{"compound": "monoclinic IrCoSi2", "space_group": "P2_1, no. 4", "system": "(100) surface plane, d_slab = 4.6 Å", "method": "revPBE", "electron affinity [eV]": 4.50}
{"compound": "Ta3Ge2Si4", "space_group": "C222", "method": "PET-OMat-S (machine-learned potential)", "remark": "without LO-TO splitting", "ω_max(Γ) [cm^-1]": 392}
{"compound": "monoclinic ordered AlSe0.875S0.125", "space_group": "Pm, no. 6", "method": "rev-vdW-DF2", "calculated largest energy gap near the Fermi level [eV]": 1.140, "calculated energy gap between occupied and unoccupied states [eV]": 1.140}
{"compound": "rutile hafnium oxide", "space_group": "P4_2/mnm, no. 136", "system": "(110) surface plane, d_slab = 13.8 Å", "method": "r2SCAN+rVV10", "surface energy [J/m2]": 1.37}
{"compound": "Mo3CrN4", "space_group": "P-6m2", "system": "Cu substituting for Cr, 1 in 4", "method": "WC", "remark": "doubtful: it includes the strain energy of another functional's geometry", "energy of substitution [eV]": 2.78}
{"compound": "CsRbSnF6", "space_group": "P3m1", "method": "PET-MAD-S 1.6+D3(BJ) (machine-learned potential)", "lowest zone-center optical phonon frequency (negative if imaginary) [cm^-1]": 61.28}
{"compound": "hexagonal Hf3As2S3", "space_group": "P-62m, no. 189", "system": "point defect As_{S} (q = 0), 24-atom supercell, referenced to the pure elements", "method": "PBE", "remark": "doubtful: it includes the strain energy of another functional's geometry", "formation energy E_f [eV]": 1.98}
{"compound": "hexagonal ordered In0.5Ga0.5S", "space_group": "P6_3mc, no. 186", "system": "atomically thin sheet, 3 monolayers", "method": "LDA", "remark": "doubtful", "electron affinity [eV]": 5.57}
{"compound": "CoPdNi", "space_group": "P3m1", "system": "neutral Pd vacancy, 27-atom cell, from the pure elements", "method": "PBEsol", "formation energy E_f [eV]": 1.42}
{"compound": "In2BN3", "space_group": "Cmc21", "method": "PBEsol", "crystal density [g/cm^3]": 6.929, "mean NN distance [Å]": 1.777, "a-axis length [Å]": 9.710, "unit-cell parameter b [Å]": 5.576, "cell length c [Å]": 5.001, "average bond length from In to its 4 closest atoms [Å]": 2.162}
{"compound": "tetragonal Tl3SiF7", "space_group": "P4/mbm, no. 127", "method": "r²SCAN", "E_f [eV per atom]": -2.68}
{"compound": "hexagonal dihafnium sulfide", "space_group": "P6_3/mmc, no. 194", "system": "(10-10) surface plane, d_slab = 11.7 Å", "method": "PBE", "density of states within about 0.2 eV of the Fermi energy [states/eV per atom]": 0.741}
{"compound": "InAlN2", "space_group": "R3m", "system": "(11-20) surface, 5.0 Å film", "method": "r²SCAN", "E_vac − E_VBM [eV]": 5.01}
{"compound": "trigonal GaAlNAs", "space_group": "P3m1, no. 156", "system": "point defect Al_{Ga} (q = 0), 36-atom supercell, referenced to the pure elements", "method": "PBE+D3(BJ)", "remark": "doubtful: it includes the strain energy of another functional's geometry", "formation energy E_f [eV]": -1.12}
{"compound": "rhombohedral ordered PbSe0.5Te0.5", "space_group": "R-3m, no. 166", "system": "(11-20) surface plane, d_slab = 6.7 Å", "method": "LDA", "WF [eV]": 4.40}
{"compound": "GeAsSe", "system": "atomically thin sheet", "method": "HSE06", "calculated largest energy gap near the Fermi level [eV]": 2.819, "calculated energy gap between occupied and unoccupied states [eV]": 2.819}
{"compound": "tetragonal yttrium tetraboride", "space_group": "P4/mbm, no. 127", "system": "(100) surface plane, d_slab = 14.2 Å", "method": "PBE", "WF [eV]": 3.69, "measured": "YB4 (phase not stated): work function 3.45 eV (1890 K, effective work function, approximate, thermionic emission)"}
{"compound": "diamond (carbon)", "system": "(111) surface plane, 4.1 Å layer with hydrogen surface passivation", "method": "PBE", "E_vac − E_VBM [eV]": 4.09}
{"compound": "monoclinic ordered Sn0.25Si0.5Ge0.25O2", "space_group": "C2, no. 5", "method": "MACE-MPA-0 (machine-learned potential)", "bulk elastic modulus [GPa]": 18}
{"compound": "orthorhombic MoReS2Te2", "space_group": "Imm2, no. 44", "method": "PBEsol", "a-axis length [Å]": 6.938, "unit-cell parameter b [Å]": 7.219, "cell length c [Å]": 10.17, "crystal density [g/cm^3]": 7.846, "mean NN distance [Å]": 2.480, "shortest interatomic distance d_min [Å]": 2.334}
{"compound": "CuNi2I6", "space_group": "C2/m", "system": "sheet, 1 layer", "method": "HSEsol", "remark": "not the ground state", "total magnetic moment per atom [μB per atom]": 0.41}
{"compound": "monoclinic TiSiGe", "space_group": "P2/c, no. 13", "system": "(001) surface plane, d_slab = 8.4 Å", "method": "PBEsol", "calculated band gap [eV]": 0.00}
{"compound": "PdNiGeSi", "space_group": "Pmc21", "system": "(010) surface, 6.1 Å film", "method": "PBE", "surface energy [J/m2]": 1.40}
{"compound": "wurtzite cadmium sulfide", "space_group": "P6_3mc, no. 186", "system": "(11-20) surface plane, d_slab = 6.2 Å", "method": "PBEsol", "calculated band gap [eV]": 2.04, "measured": "bulk CdS (hexagonal, P63mc): band gap 2.42 eV"}
{"compound": "monoclinic SnSi5C6", "space_group": "C2, no. 5", "system": "point defect C_{i} (q = 0), calculated in a cell of 36 atoms", "method": "PBEsol", "remark": "doubtful: the moment doesn't fit the electron count, so bands are partly filled on this k-mesh", "total spin magnetic moment of the cell [μB]": 1.396, "highest spin moment of any atom [μB]": 0.328}
{"compound": "trigonal Ti2HfCN2", "space_group": "P-3m1, no. 164", "system": "(10-10) surface plane, d_slab = 5.4 Å", "method": "r²SCAN", "WF [eV]": 4.08}
{"compound": "monoclinic Si2GeO6", "space_group": "C2, no. 5", "method": "WC", "remark": "doubtful: it includes the strain energy of another functional's geometry", "alloy formation enthalpy from the P3221 parent compounds SiO2 and GeO2 [meV atom⁻¹]": 10.87}
{"compound": "BiInSe3", "system": "point defect V_{Se} (q = 0) (next to 3 Bi and 3 In) in a sheet, 35-atom supercell, referenced to the pure elements", "method": "PBE", "remark": "doubtful: it includes the strain energy of another functional's geometry", "formation energy E_f [eV]": 1.79}
{"compound": "SnZnSe2", "space_group": "R3m", "system": "sheet, 1 layer", "method": "LDA", "remark": "doubtful", "E_vac − E_VBM [eV]": 6.32}
{"compound": "H2CdO2", "system": "sheet", "method": "PBEsol", "electron affinity [eV]": 2.09}
{"compound": "tetragonal Hf3Ge2", "space_group": "P4/mbm, no. 127", "system": "point defect V_{Ge} (q = 0), germanium-rich, 40 atoms/cell", "method": "PET-OMAD-S (machine-learned potential)", "formation energy E_f [eV]": 3.00}
{"compound": "trigonal Fe3Co2Ni", "space_group": "P-3m1, no. 164", "system": "(11-20) surface plane, d_slab = 6.0 Å", "method": "r2SCAN+rVV10", "remark": "doubtful: it includes the strain energy of another functional's geometry", "surface energy [J/m2]": 2.58}